1. hydroxylated m-ZrO2(-111) slab carrying 4.5 bridging OH per nm², reaction O-H* + MoO2Cl2 → O-MoO2Cl* + HCl at a full inhibitor layer of aniline (bound by aniline + OH* → C6H6N* + H2O; 2.3 per nm²), lateral cell area: 1.33 nm²: HSE06-D3(BJ)//r²SCAN+rVV10 (remark: not checked against measurements; the separated products may be too high) reaction energy (from the separated reactants to the separated products) -0.52 eV
2. clean GaSb(110), reaction In (adatom) + Ga (top layer) → In (top layer) + Ga (adatom) (an adatom's exchange into the top layer), 1.58 nm² cell: r²SCAN+rVV10 (remark: not checked against measurements) reaction energy 0.30 eV
3. monoclinic hafnium(IV) oxide, fluorine replacing oxygen complexed with nitrogen replacing oxygen, charge -1, spin 1/2, on the O site with 4 Hf at a mean 2.20 Å and the O site with 3 Hf at a mean 2.08 Å, about C1 symmetry, nucleus: Hf with 7 O at 2.05 to 2.26 Å, 5.65 Å from the atom with the most spin: DD-PBE0 on HSE06 geometries net spin on the atom (in its Voronoi cell) 0.011 electrons
4. SiH2 on the Si-terminated C49-TiSi2(021) surface (a < c < b): rev-vdW-DF2 net Bader charge on the adsorbate -0.23 e, work function change on adsorption (one adsorbate per 1.36 nm²) -0.20 eV, highest harmonic wavenumber of the adsorbate 2127 cm-1
5. bare amorphous InGaZnO4 substrate, surface In atom (bonded to 4 O; 1.1 Å below the surface's top heavy atom): r²SCAN+rVV10 (remark: one small patch, and a learned potential made the glass) shortest bond length In-O 1.98 Å, longest bond length In-O 2.29 Å
6. zirconium-doped R3m InGaZnO4 with a dopant concentration of 1.4×10²¹ cm⁻³ (11.1% of the indium sites), gallium and zinc occupying different crystal layers, neutral dopant superlattice, r2SCAN cell parameters of the undoped host, SOC excluded: DFT-r2SCAN (remark: not checked against measurements) Fermi level above the conduction band edge (undoped host with as many electrons in rigid bands) 1.338 eV, density of states at the Fermi level (undoped host with as many electrons in rigid bands) 2.1e+21 per eV per cm³
7. Cu in place of one Pd atom in the top plane of the Pd(100) surface: rev-vdW-DF2 height of Cu above the clean surface's top atoms -0.13 Å, displacement of Cu from the lattice site 0.13 Å, distance from Cu to the nearest Pd 2.64 Å, Bader charge of Cu 0.22 e, largest displacement of a host atom 0.02 Å
8. (101) surface of α-cristobalite SiO2 with 4.9 Q³ silanols/nm², band of the bend of OH bonded to Si (mixed with the Si-O stretch of OH bonded to Si; motion of the slab's own bonds; the highest in wavenumber of 3 such; one mode per cell) at the reacting site after the step Hf-O-H* + ZrCl4 → Hf-O-ZrCl3* + HCl (earlier: HfCl4 binds at O-H and loses Cl as HCl, then H2O replaces the grafted group's Cl with OH, releasing HCl (three times)), lateral cell size 1.6 nm²: r²SCAN+rVV10 (remark: the product may have lower forms) share of the named motion in the band 39 %
9. an extra Pb atom in organosilicate glass (SiCOH) with two methyl groups to three Si, charge +1, Fermi level at mid-gap, mean over cells' lowest sites: r²SCAN+rVV10 on r²SCAN geometries (remark: not checked against measurements; the glass is a bond-switching model) solution energy (against bulk Pb) 1.83 eV, solution energy (against a free Pb atom) -1.27 eV
10. hydroxylated MgO(111), with 13.1 bridging OH per nm², Cl atom (in ClMoO2; bonded to Mo; accepting an H bond from O) of the adsorbed product of the step O-H* + MoO2Cl2 → O-MoO2Cl* + HCl, coverage 1.09 per nm²: r²SCAN+rVV10 (remark: the product may have lower forms) bond length Cl-Mo 2.44 Å, hydrogen-bond length from H to its acceptor (accepted from O) 2.41 Å, height above the adsorbate-free surface's top heavy atom 2.7 Å
11. O diffusion along the coincidence interface of Rh(111) with two sheets of graphene, commensurate 13:16 surface cells, θ = 13.9°, ε(graphene) = -1.6%, -1.6%: RPBE+D4 (remark: the same calculation in r2SCAN missed its lab check; an idealized interface; its dispersion energy is unsure) migration barrier of the interstitial O (along [-101]) 0.86 eV, migration barrier of the interstitial O (along [1-21]) 0.86 eV
12. L12 ZrRh3 (Pm-3m): PBEsol + Boltzmann transport (remark: the same calculation in r2SCAN missed its lab check) electron mean free path at 295 K, as ρλ over the phonon-limited resistivity 6.26 nm, current-weighted electron mean free path at 295 K 7.58 nm
13. SiIOCH(CH2N(CH3)2)(CH3)(ad) → dmap(ad) + SiI(ad) on the Ni/Si termination of NiSi(111), dmap: 1-dimethylamino-2-propoxide: r²SCAN+rVV10//rev-vdW-DF2 (remark: not checked against measurements) reaction energy (each species adsorbed separately) -1.04 eV
14. α-AlF3 (01-12) surface with one additional AlF3 unit on it, reaction Al* + 3 F* + SiCl4(g) → AlF2Cl(g) + SiFCl3(g) at the added Al atom (originally bonded to 5 F), lateral cell area of 1.92 nm²: HSE06-D3(BJ)//r²SCAN+rVV10 (remark: r2SCAN+rVV10 missed its lab check on which materials etch) overall reaction energy per atom removed 2.91 eV
15. an isolated pair of neutral Ti and Kr atoms, lowest electronic state found, head-on collision, by centre-of-mass energy: scalar-relativistic Hartree-Fock (remark: not checked against measurements) distance of closest approach (at 1000 eV) 0.554 Å, distance of closest approach (at 3000 eV) 0.3843 Å
16. Hf0.5Zr0.5O2 in the tetragonal P42/nmc structure with Gd replacing 6.25% of the cations, charge-balanced by vacancies on 1.56% of the O sites, Hf15Zr15Gd2O63 SQS supercell, one configuration, matched to the polar phase's (111) plane at +1% biaxial strain, own lowest-energy orientation: DFT (LDA) (remark: not checked against measurements; the tetragonal cell is distorted, and is tetragonal only on average; 4f levels left out) calculated band gap (counting any defect levels) 4.01 eV
17. amorphous Al2O3, reaction Al-O + CH3OH → Al-OCH3 + H-O of one molecule with one Al-O bond, at one 1.77 Å bond picked as typical, with the attacked Al bonded to 5 O, and the leaving O to 3 Al at angles of 127° and 130° to the bond: r²SCAN+rVV10 (remark: this method missed its lab check on reaction energies; a learned potential made the glass; other bonds change too; the search is unsure in glasses with a metal; the molecule splits at another bond first) reaction energy (from the free gas and the empty glass, negative if favourable) 1.99 eV
18. Co(0001) with an adatom, reaction CoCl2(CO)* + CO(g) → CoCl2(CO)2* at the added Co atom (originally bonded to 3 Co), 1.31 nm² cell: rev-vdW-DF2//r²SCAN+rVV10 (remark: not checked against measurements; a state may be metastable) reaction energy of the ligand's uptake -1.34 eV
19. sp²-bonded a-BN, reaction B-N + H2 → B-H + H-N of one molecule with one B-N bond, one bond chosen as representative, 1.46 Å long, coordination 3 N at the attacked B and 3 B at the leaving N, angles to the bond at that N 119° and 129°: PBE0-D3(BJ) on r²SCAN+rVV10 geometries (remark: barely checked against measurements; the glass is a bond-switching model; probably about 0.2 eV too low, to judge by coupled cluster on molecules; the attacked bond doesn't fully break) transition-state energy (relative to the free gas and the empty glass) 1.86 eV, activation barrier (from the molecule's lowest state beside the bond) 2.03 eV
20. single Al adatom on suspended graphene with one C vacancy, biaxially stretched by 2%: HSE06+rVV10 on r²SCAN+rVV10 geometries (remark: not checked against measurements; leaving the opening costs more) barrier to pass through the sheet from where it lands 0.44 eV
21. cubic copper (Cu) (Fm-3m), (1 1 1) face, non-reconstructed: RPBE on rescaled PBEsol geometries (remark: not checked against measurements) work function 4.56 eV; vs experimental value: work function = 4.85 eV ((111) face)
22. gaseous NiOF, name: fluorooxonickel: B2GP-PLYP-D3(BJ)//ωB97X-D3(BJ) (remark: not checked against measurements; the double hybrid and the other functionals disagree; a ground state's spin is unsure) adiabatic ionization energy 12.24 eV
23. formation of the CHF2⁺/Br⁻ ion pair in electron collisions with free CHF2Br molecules: PBE0-D3(BJ)//ωB97X-D3(BJ) (remark: not checked against measurements) thermochemical threshold energy at 0 K 8.43 eV
24. gaseous IrF3(OH), name: trifluoro(hydroxo)iridium: r²SCAN-D4//ωB97X-D3(BJ) (remark: not checked against measurements; a ground state's spin is unsure) adiabatic ionization energy 11.19 eV
25. Ga2O3 in the amorphous phase, O atom (bonded to 3 Ga; 3.07 Å from the defect) at an O vacancy holding one H (charge -1; as H on metal; the missing O was bonded to 4 Ga; nearest metals Ga at 1.9 Å, Ga at 2.1 Å, Ga at 2.2 Å, Ga at 2.3 Å and Ga at 3.2 Å): DFT-r2SCAN (remark: not checked against measurements; a learned potential made the glass; metals trap two of the electrons, and in HSE06 such forms are almost never as stable as charge +1; without the cell's charged background, about 0.2 eV higher per unit of positive charge; with the core hole its sign may differ) initial-state O 1s binding-energy shift (relative to its element's mean in the defect-free film) -0.41 eV, initial-state O 1s binding-energy shift (relative to the same atom without the defect) -0.47 eV
26. Si-Si dimer bond cleavage by aqueous HF2⁻ at Si(OH)-Si in the H-terminated nine-atom Si(100) cage cluster model of silicon, 3 additional explicit water molecules, 1 M etchant, associative mechanism: ωB97M-V/C-PCM//B3LYP-D4 (remark: this method missed its lab check) Gibbs energy of the reactant complex relative to the separated reactants (25 °C) 20.3 kJ/mol, Gibbs energy of the first transition state relative to the separated reactants (Si-F forms and 2 H transfers, 25 °C) 49.7 kJ/mol, Gibbs energy of the first intermediate relative to the separated reactants (adduct, 25 °C) 37.6 kJ/mol, Gibbs energy of the second transition state relative to the separated reactants (Si-Si breaks, 25 °C) 39.6 kJ/mol, Gibbs energy of the second intermediate relative to the separated reactants (with the bond broken and a new group on the center, 25 °C) 30.1 kJ/mol, Gibbs energy of the third transition state relative to the separated reactants (H transfer, 25 °C) 35.1 kJ/mol
27. tetragonal germanium(IV) oxide, tungsten replacing germanium, defect charge of +2: DFT-r2SCAN Bader charge of O (mean over 6 atoms 1.9 Å from the defect's centre) -1.20 e, Bader charge of Ge (mean over 2 atoms 3.0 Å from the defect's centre) 2.59 e, Bader charge of O (mean over 4 atoms 3.3 Å from the defect's centre) -1.29 e, Bader charge of O (mean over 3 atoms 3.4 Å from the defect's centre) -1.28 e
28. hydrogen-passivated silicon (110) surface, reaction Si3H8(g) + H* → Si2H5* + SiH4(g) (exchange with a surface group; the molecule's Si atom gives one of its own H atoms to the leaving group, and takes the surface's) at a surface Si atom, 1.25 nm² slab cell: r²SCAN+rVV10 (remark: not checked against measurements) adsorption energy before reaction (negative if bound) -0.31 eV, reaction energy (from the separated reactants to the separated products) -0.21 eV, reaction energy (from the separated reactants to the adsorbed products, before desorption) -0.37 eV, desorption energy of the gaseous product 0.15 eV
29. clean Mo(110) surface, reaction C6H5* + H2 → C6H6 + H* at a full inhibitor layer of benzenethiol (bound by PhSH → C6H5* + S* + ½ H2; 2.0 per nm²), 1.54 nm² slab cell, gas phase at 10 Pa: transition-state theory on rev-vdW-DF2//r²SCAN+rVV10 (remark: r2SCAN+rVV10 missed its lab check on layers' densities and losses; a lower path may exist; the saddle may be that of another motion) Arrhenius activation energy of the reaction from the adsorbed state (250 °C) 0.28 eV, log10 of the rate constant of the reaction from the adsorbed state in s⁻¹ (250 °C) 8.4, log10 of the reverse rate constant in s⁻¹ (250 °C) -3.1, log10 of the reaction probability per collision (250 °C) -5.2
30. THF-loss channel leading to AlCl3⁻ in gas-phase DEA to AlCl3·THF, thf: tetrahydrofuran: B2GP-PLYP-D3(BJ)//ωB97X-D3(BJ) (remark: not checked against measurements) thermochemical threshold energy at 0 K 0.32 eV
31. amorphous indium gallium zinc oxide with an atomic ratio of In:Ga:Zn = 10:1:1, Zn atom (bonded to 4 O; 2.93 Å from the defect) at interstitial H (charge -1; as a hydroxyl; nearest metals In at 2.5 Å, In at 2.8 Å, In at 2.8 Å, Ga at 2.8 Å and Zn at 2.9 Å): DFT-r2SCAN (remark: such values missed their lab check; a learned potential made the glass; it may ionize in a larger cell; metals trap two of the electrons, and in HSE06 such forms are almost never as stable as charge +1; includes a lasting rearrangement of the glass) quadrupole coupling C_Q of ⁶⁷Zn -16.9 MHz, field-gradient asymmetry η 0.73
32. amorphous indium gallium zinc oxide with an atomic ratio of In:Ga:Zn = 3:2:1, Ga atom (bonded to 4 O; 2.88 Å from the defect) at an O vacancy holding two H (charge +2; as one H on metal and a hydroxyl; the missing O was bonded to 2 In and 1 Zn; nearest metals In at 1.9 Å, Zn at 2.3 Å, In at 2.6 Å, Ga at 2.9 Å and Ga at 3.3 Å): DFT-r2SCAN (remark: not checked against measurements; a learned potential made the glass; without the cell's charged background, about 0.2 eV higher per unit of positive charge; with the core hole its sign may differ) initial-state Ga 1s binding-energy shift (relative to its element's mean in the defect-free film) 0.27 eV, initial-state Ga 1s binding-energy shift (relative to the same atom without the defect) 0.11 eV